Simulation summary

When ferroelectric t-PbZr₀.₅Ti₀.₅O₃(001) (P4mm) between (001)-oriented platinum plates with no voltage across them (16 cation planes thick, ending in (Zr,Ti)O2 below and PbO above, ordered alloy, fcc Pt strained to fit the film, abrupt single-domain model) is calculated with PBEsol with a finer k-mesh on r²SCAN+rVV10 geometries (remark: not checked against measurements), the energy difference between polarization states (up minus down) is -0.68 J m-2.
When ferroelectric t-PbZr₀.₅Ti₀.₅O₃(001) (P4mm) between (001)-oriented iridium plates with no voltage across them (16 cation planes thick, ending in (Zr,Ti)O2 below and PbO above, ordered alloy, fcc Ir strained to fit the film, abrupt single-domain model) is calculated with LDA on r²SCAN+rVV10 geometries (remark: not checked against measurements), the energy difference between polarization states (up minus down) is -0.57 J m-2.
When a zero-bias junction of FE Hf₀.₅Zr₀.₅O₂(001) (Pca2_1) with Ti-terminated TiN(111) on both sides (8 cation planes thick, ordered alloy, rock-salt TiN strained to fit the film, abrupt single-domain model, polarization counted from cubic fluorite, with Zr in place of all the outermost cations at its top interface) is calculated with LDA on r²SCAN+rVV10 geometries (remark: not checked against measurements), the energy difference between polarization states (up minus down) is 0.12 J m-2.
We ran r²SCAN+rVV10 on a metal-ferroelectric-metal stack of (111)-oriented Pca2_1 Hf₀.₅Zr₀.₅O₂ and Pt(111) electrodes at zero bias (6 cation planes thick, ordered alloy, fcc Pt strained to fit the film, abrupt single-domain model, polarization counted from cubic fluorite, with Si in place of all the outermost cations at its top interface) (remark: not checked against measurements; an electrode reconstructed; an energy is sensitive to the k-mesh) and found that its energy difference between polarization states (up minus down) is 0.65 J m-2.
We ran PBEsol on r²SCAN+rVV10 geometries on a shorted capacitor of polar (Pca21) Hf0.5Zr0.5O2 (001) between O-ended RuO2(100) electrodes (8 cation planes thick, ordered alloy, rutile RuO2 strained to fit the film, abrupt single-domain model, polarization counted from cubic fluorite, with 1 O added for each outermost cation at its top interface) (remark: not checked against measurements; an energy is sensitive to spin) and found that its energy difference between polarization states (up minus down) is -0.92 J m-2.
We ran PBEsol with a finer k-mesh on r²SCAN+rVV10 geometries on a zero-bias MIM junction of FE ZrO₂(001) (Pca2_1) with Mo(110) on both sides (8 cation planes thick, bcc Mo strained to fit the film, abrupt single-domain model, polarization counted from cubic fluorite, with 1 O added for each outermost cation at its top interface) (remark: not checked against measurements; an energy is sensitive to the k-mesh) and found that its energy difference between polarization states (up minus down) is -0.30 J m-2.
We ran LDA on r²SCAN+rVV10 geometries on (0001)-oriented wurtzite Al₀.₆₇Sc₀.₃₃N between shorted (111)-oriented platinum electrodes (8 cation planes thick, ordered alloy with zigzag chains of the rarer cation, fcc Pt strained to fit the film, abrupt single-domain model, with 1 N removed and 1 O added for each outermost cation at its top interface) (remark: not checked against measurements) and found that its energy difference between polarization states (up minus down) is -0.16 J m-2.
When ferroelectric t-PbZr₀.₅Ti₀.₅O₃(001) (P4mm) between (001)-oriented rhodium plates with no voltage across them (16 cation planes thick, ending in (Zr,Ti)O2 below and PbO above, ordered alloy, fcc Rh strained to fit the film, single domain) is calculated with PBEsol with a finer k-mesh on r²SCAN+rVV10 geometries (remark: not checked against measurements; the electrode is strained by up to 6.0%; an interface reacted), the energy difference between polarization states (up minus down) is -0.74 J m-2.
We ran LDA on r²SCAN+rVV10 geometries on a short-circuited TiN(111)/Al₀.₆₇Sc₀.₃₃N(0001)/TiN(111) capacitor with a wurtzite film and Ti-terminated electrodes (8 cation planes thick, ordered alloy with zigzag chains of the rarer cation, rock-salt TiN strained to fit the film, abrupt single-domain model, with 1/3 N removed and 1/3 O added for each outermost cation at its top interface) (remark: not checked against measurements; the electrode is strained by up to 5.6%) and found that its energy difference between polarization states (up minus down) is -0.66 J m-2.